| Crystal | Space group | System | Functional | Remark | Result |
|---|---|---|---|---|---|
| intermetallic Au16CdCu11Zn4 | C2/m, No. 12 | - | HSE06 hybrid DFT | doubtful | density of states within about 0.4 eV of the Fermi level 0.255 states/eV per atom |
| Ti2AlO5 | Cmcm | (001) surface, 14.5 Å film | r2SCAN meta-GGA | - | work function 3.17 eV |
| intermetallic WCo (10-10) | R-3m, No. 166 | 6.2 Å thick layer | HSE06 hybrid DFT | - | density of states within about 0.2 eV of the Fermi level 0.440 states/eV per atom; spin polarisation near the Fermi level 1.27 %; largest spin moment on one atom 2.110 μB |
| WCoGe | P-62m | (10-10) surface, 5.2 Å film | HSE06 hybrid DFT | - | theoretical band gap 0.00 eV |
| intermetallic SrCa2YPt | P2/m, No. 10 | Ba incorporated on the Sr sublattice, 1 out of 6 | r2SCAN meta-GGA | doubtful: it includes the strain energy of another functional's geometry | substitution energy 0.00 eV |
| Hf3Sn2Se5Te5 | P1 | neutral Te vacancy (site 3 of 5), 30-atom cell | r²SCAN+D3(BJ)-ATM | - | density of states within about 0.4 eV of the Fermi level 0.220 states/eV per atom |
| lutetium tin chloride Lu2SnCl2 | P-3m1, No. 164 | 2D sheet, 1-layer-thick film | DFT-LDA | - | cleavage energy 0.12 J/m2 |
| ordered Cs0.2Rb0.8I (100) | Immm, No. 71 | 7.8 Å thick layer | HSE06 hybrid DFT | - | theoretical smallest direct gap 4.095 eV |